First-principles data

| formula | space group | case | functional | remark | result |
|---|---|---|---|---|---|
| černýite (copper cadmium tin sulfide) | - | Cu-on-Sn antisite defect (Cu_Sn) | HSE06 | further charges may be stable | ZPL position for hole capture by a center of charge -2 0.71 eV; relaxation energy E_rel (hole capture, initial charge -2) 0.09 eV; E_em (radiative h⁺ capture, initial charge -2) 0.63 eV; photoluminescence linewidth at 300 K for recombination of a valence-band hole with the defect in charge state -2 0.16 eV |
| AcPt₃Zn₂ | P6/mmm | - | r²SCAN | - | V_zz(Pt) -19.8 ×10²¹ V/m²; quadrupole asymmetry parameter for platinum 0.00 |
| BaMnC | P4/nmm | - | r2SCAN+rVV10 | - | size of the Mn NMR quadrupolar coupling C_Q 42.5 MHz; Mn NQR frequency ν_NQR (highest line) 12.7 MHz; V_zz(C) 0.85 ×10²¹ V/m²; quadrupole asymmetry parameter for carbon 0.00 |
| KY₂Ti₂O₅S₂ | P4/mmm | - | r²SCAN | - | T_Curie 217 K |
| HfMnSb | Pnma | - | r²SCAN | - | Curie–Weiss θ -100 K |
| MgHf₂O₅ | Cmcm | substitutional Nb on the Hf site (Nb_Hf) | r2SCAN with HSE06 band edges | - | ε(3-/2-) − E_v 6.45 eV; E_c − ε(3-/2-) 0.00 eV |
| Y₃Co₇B₂ | P6₃/mmc | - | r2SCAN with spin–orbit coupling | - | magnetocrystalline anisotropy energy per unit volume -0.61 MJ/m³; MAE -0.086 meV per magnetic atom |
| MgCd4Te5 | R3m | - | HSE06 with spin–orbit coupling | - | c-axis electrical conductivity per relaxation time σ/τ of the undoped material at 900 K 0.00030 ×10¹⁸ per Ω m s |